Calculated properties

Within r2SCAN+rVV10 shifted to the HSE06 gap, C12H9Cl4NO [P-1, No. 2] is found to have a photon energy hν at the 1 per micron onset of direct absorption of 4.47 eV, a theoretical offset of the absorption onset above the band gap of 0.00 eV, a photon energy hν at the 10 per micron onset of direct absorption of 4.53 eV, a direct absorption coefficient at 589 nm of 0.00 per μm and an ideal solar conversion efficiency of a 0.5 micron thick PV cell without phonon-assisted absorption of 0.0 %.
Tutton salt Rb2Mn(SO4)2·6H2O was studied in r2SCAN+U shifted to the HSE06 gap, where its photon energy hν at the 1 per micron onset of direct absorption equals 7.35 eV, its theoretical offset of the absorption onset above the band gap equals 2.05 eV, its photon energy hν at the 10 per micron onset of direct absorption equals 8.84 eV, its direct absorption coefficient at 589 nm equals 0.00 per μm and its ideal solar conversion efficiency of a 0.5 micron thick PV cell without phonon-assisted absorption equals 0.0 %.